Task: estimate the r2SCAN + T-matrix result for Ga-site Rh in GaN (net charge +2 e) (remark: not checked against measurements; the defect's scattering is probably a little low; a charged defect's resonance can depend on the cell's size).
Answer: lowest resonant phonon-scattering frequency (sharp or broad, from the scattering phase shifts) 3.4 THz

Q: What does PBEsol (partly with r2SCAN force constants) + T-matrix give for Si-site Au in 3C-SiC (F-43m, No. 216) (charge q = 0, 2S = 3) (remark: not checked against measurements; leaves out scattering by the defect's spin or reorientation; from a small supercell, whose images affect the defect strongly)?
A: The lowest resonant phonon-scattering frequency (sharp or broad, from the scattering phase shifts) is 2.9 THz.